DFT results

compound, symmetry, case, measured, functional, remark, result
Pt3TeSSe4, "Cm, no. 8", "Bi at the Se position (site 1 of 4), 1 out of 12", -, r2SCAN+D3(BJ), -, lattice constant a 12.19 Å; lattice constant b 3.797 Å; lattice constant c 8.499 Å; mean distance from the doped site to its 3 nearest neighbours 2.745 Å; change in volume per atom 1.061 %
Y4Bi3Sb, Pm-3m, -, -, PBE, -, computed band gap 0.00 eV
Co3IrC, "Pm-3m, no. 221", -, -, PBE, -, volume 10.8 Å³ per atom
K2MnS2, "Ibam, no. 72", "Ba at the K position, doped with 25% barium", -, PBE, -, computed widest gap near the Fermi level 0.406 eV; computed gap between filled and empty levels 0.227 eV
TiGe2 (0 1 0), "Immm, no. 71", 7.0 Å thick layer, -, optB86b-vdW, -, work function 4.40 eV
GaS, P-6m2, "sheet, 1 layer", "bulk GaS (phase not stated): smallest direct gap 3.05 eV (single crystal, 77 K)", LDA, -, computed smallest direct gap 2.888 eV
AuAg3 (0001), "P63/mmc, no. 194", 9.4 Å thick layer, -, LDA, doubtful, density of states within about 0.2 eV of the Fermi level 0.192 states/eV per atom
LaPd2Ge2, I4/mmm, "Zr substituting for La, 1 in 5", -, r2SCAN, -, density of states within about 0.4 eV of the Fermi level 0.502 states/eV per atom
Ge, "I41/amd, no. 141", with +1% equibiaxial strain applied parallel to (001), -, PBEsol, -, density of states within about 0.4 eV of the Fermi level 0.039 states/eV per atom
MgZnCl4, "C2/m, no. 12", "two-dimensional crystal, 1L", -, LDA (VWN), -, computed smallest direct gap 4.411 eV
TaMoS4, "Pmmn, no. 59", "Se at the S position (next to 1 Mo and 2 Ta), 1 out of 16", -, r2SCAN+D3(BJ), -, lattice constant a 3.264 Å; lattice constant b 12.24 Å; lattice constant c 5.658 Å; mean distance from the doped site to its 3 nearest neighbours 2.565 Å; change in volume per atom 1.001 %
MoSSe, P3m1, "neutral Mo vacancy (site 1 of 4), 36-atom cell", -, PBE+D3(BJ), -, mean outward shift of the defect site's first shell of neighbours 0.008 Å; largest shift of a host atom 0.189 Å